Calculated properties

compound; space group; system; theory; remark; formation enthalpy [eV/atom]; lab value
ordered In0.5Ga0.25Al0.25As; P-4m2; -; DFT (PBEsol); -; -0.27; -
Sn2Pb2Se2TeS; P4/mmm; 2 + 2 superlattice; DFT (PBEsol); doubtful: it includes the strain energy of another functional's geometry; -0.40; -
ordered Al0.5Ga0.5Sb0.25As0.75; R3m; -; PBE+D3(BJ); doubtful: it includes the strain energy of another functional's geometry; -0.25; -
Mn3Fe3SnGe; P-6m2; 1:1 superlattice; SCAN; doubtful: it includes the strain energy of another functional's geometry; 0.09; -
rhombohedral Ni3S2; -; -; DFT (PBEsol); -; -0.47; formation enthalpy = -48.5 kcal/mol (heazlewoodite)
HfTiGe2Si2; F222; 1 + 1 superlattice; PET-OMat-S (machine-learned potential); -; -0.43; -
Sr2TiSnO6; P4/mmm; -; SevenNet-l3i5 (machine-learned potential); -; -2.66; -
HfZrN2; P-6m2; -; DFT (PBEsol); -; -1.94; -